First-principles data

Formula & Case & Method & Remark & Result \\
\hline
an adlayer of NH2 on Ni/Si-terminated NiSi(010) (axes b < a < c) & 1.16 nm² cell & r²SCAN+rVV10//rev-vdW-DF2 & not checked against measurements; the surface itself rearranges; lies above a mixture of thinner and denser layers in rev-vdW-DF2; may be far too high, as forms that rebuild the surface were set aside & integral formation energy per adsorbate at 13.0 nm⁻², NH$_3$(g)/H$_2$(g) references -0.33 eV \\
w-Al$_{0.75}$Sc$_{0.25}$N with 18.8% Hf and 6.25% compensating vacancies on the cation sublattice & fully relaxed Al$_{24}$Sc$_{12}$Hf$_9$N$_{48}$ supercell, one special quasi-random structure & r²SCAN+rVV10 & - & effective coordination number of Al 3.9; average length of bonds to Al 1.920 angstrom; effective coordination number of Hf 4.6; average length of bonds to Hf 2.094 angstrom; effective coordination number of Sc 4.4; average length of bonds to Sc 2.114 angstrom \\
(2×1) Ge(100) with one hydrogen atom chemisorbed on each atom of the surface dimers & etch step (*Ge)2GeF2 + HCl(g) → (*Ge)GeClF2 + *GeH (HCl breaking the Ge-Ge back bond; once the site has reacted with 1 HF), supercell cross-section 1.28 nm² & rev-vdW-DF2//r²SCAN+rVV10 & r2SCAN+rVV10 missed its lab check on barriers & activation energy E$_a$ with respect to the adsorbed reactant state 1.68 eV; E$_{TS}$ (relative to separated reactants) 1.38 eV; reverse barrier 1.52 eV \\
dried amorphous SiO$_2$ surface with strained, exposed Si and a free OH density of 1.4 nm⁻² & O atom (in C3H5O2; bonded to C, and to Si of the surface) of reacted EtCOOH (split into C3H5O2 (on Si) and H (on O)), adsorbate coverage of 0.69 per nm² & r²SCAN ΔSCF on r²SCAN+rVV10 geometries & its lab check passed, but had no case like this; one small patch, and a learned potential made the glass; the surface is metastable, as it has a lower form; other products may be lower & O 1s binding energy (referenced to the vacuum level of the adsorbate-free surface, calibrated to one measured line) 539.08 eV; O 1s binding energy shift relative to the substrate peak 0.91 eV; initial-state contribution to the O 1s core-level shift relative to the substrate peak 0.91 eV; final-state (screening) contribution to the O 1s binding energy shift from the substrate line 0.00 eV \\
amorphous InGaZnO4 of low density (4.75 g/cm³) & In atom (bonded to 5 O and 1 H; to 6 O without the defect; 2.12 Å from the defect) at an O vacancy holding one H (charge +1; as H on metal; the missing O was bonded to 3 In; nearest metals In at 1.9 Å, In at 2.1 Å, In at 2.1 Å, Zn at 3.2 Å and Zn at 3.4 Å) & LAK on r²SCAN geometries & such values missed their lab check, which had only other elements; a learned potential made the glass & ¹¹⁵In quadrupolar coupling constant C_Q -238 MHz \\
monoclinic polymorph of Hf$_{0.5}$Zr$_{0.5}$O$_2$ (space group P21/c) & fully relaxed Hf$_{16}$Zr$_{16}$O$_{64}$ supercell, one special quasi-random structure & r²SCAN+rVV10 & not checked against measurements & B$_{VRH}$ 180 GPa; shear modulus G (VRH) 99 GPa \\
SiF$_3$ + CH$_3$F abstraction channel of the gas-phase SiF$_4$ + CH$_3$ reaction & - & ωB97X-D3(BJ) & - & entropy of reaction at 298 K and 1 bar 26.5 J/(mol K); zero-point vibrational energy contribution to the heat of reaction 14.8 kJ mol⁻¹ \\
atomic I adsorbed on Si-terminated C54-TiSi2(111) precovered with 17.6 Ti per nm² & cell cross-section 1.36 nm^2 & rev-vdW-DF2 & the program warned about an electronic state & net QTAIM charge on the adsorbate -0.70 e; adsorption-induced work function change 0.13 eV; highest harmonic wavenumber of the adsorbate 98 cm-1 \\
PSG with a 1:8 P:Si atomic ratio (modeled as Si$_{32}$P$_4$O$_{74}$) & reaction Si-O + H2 → Si-H + H-O of one molecule with one Si-O bond, site selected as typical, Si–O distance 1.63 Å, first shell of 4 O for the attacked Si and 2 Si for the leaving O, Si–O–Si = 130° & transition-state theory on r²SCAN+rVV10 & not checked against measurements; the glass is a bond-switching model; no tunnelling or back reaction & log10 of the frequency factor in s⁻¹ at 25 °C, zero-point term included 9.3; log10 of the first-order rate constant in s⁻¹ at 400 °C for a molecule adjacent to the bond -11.7; lg r at 400 °C (reaction frequency r per bond in s⁻¹, gas uptake equilibrated at 1 bar) -13.4; log10 of the frequency factor in s⁻¹ at 400 °C, zero-point term included 9.2; log10 of the first-order rate constant in s⁻¹ at 900 °C for a molecule adjacent to the bond -3.0; lg r at 900 °C (reaction frequency r per bond in s⁻¹, gas uptake equilibrated at 1 bar) -4.7 \\
HfCl$_4$ on the 0.25 ML fcc-O (2×2) precovered Ir(111) surface & molecular adsorption, coverage 0.98 nm⁻² & vdW-DF2 & not checked against measurements & E$_{ads}$ (negative for stable adsorption) -1.27 eV \\
the gas-phase reaction Cd(OtBu)2 → Cd(OH)(OtBu) + Me2C=CH2 & - & transition-state theory on ωB97M(2)//PBE0-D3(BJ) & not checked against measurements & log10(k∞/s⁻¹) at 200 °C -13.6; log10(k∞/s⁻¹) at 300 °C -8.7; log10(k∞/s⁻¹) at 400 °C -5.2 \\
vapor-phase conversion of Ir(CH$_2$CHCH$_2$)(CO)$_3$ and BH$_3$ into IrH(CO)$_3$ and BH$_2$CH$_2$CHCH$_2$ by exchange of ligands & - & ωB97M-V//ωB97X-D3(BJ) & not checked against measurements; a lower saddle may exist & singlet TS enthalpy relative to isolated reactants (T = 298 K) 36.4 kJ mol⁻¹ \\